{"formula": "GeSb2SeTe3", "sg": "R3m, no. 160", "xc": "rVV10", "effective mass of electrons [m_e]": 0.13}
{"formula": "Sn2Si7Ge", "sg": "Cm, no. 8", "xc": "DFT (LDA)", "effective mass of electrons [m_e]": 0.27}